Calculated properties

[r²SCAN] Zn8S5Se3 [Pmm2], Al substituting for Zn (site 4 of 5), 1 in 16: substitution energy = 1.3 eV
[GGA-PBEsol] NaGaSi [P63/mmc]: volume = 22 Å³ per atom
[HISS] Ba2FeGe2O7 [P-421m], neutral missing oxygen atom (v_O) (next to 1 Ge), 48-atom supercell: calculated gap between filled and empty levels = 3.413 eV, net spin moment of the cell = 16 μB, largest spin moment on one atom = 3.492 μB
[HISS] Pd5ZnSe [P4/mmm], Cl substituting for Se, 1 in 4: density of states within about 0.4 eV of the Fermi level = 0.212 states/eV per atom